gallium monoarsenide (F4̄3m, #216), under uniaxial compression along [111], all other stress components relaxed
functional: r2SCAN
d(Ga–As) of the most stretched bond at compressive strain εc = 10%: 2.442 angstrom
d(Ga–As) of the most stretched bond at compressive strain εc = 12%: 2.444 angstrom
d(Ga–As) of the most stretched bond at compressive strain εc = 14%: 2.448 angstrom
d(Ga–As) of the most stretched bond at compressive strain εc = 16%: 2.452 angstrom
d(Ga–As) of the most stretched bond at compressive strain εc = 18%: 2.462 angstrom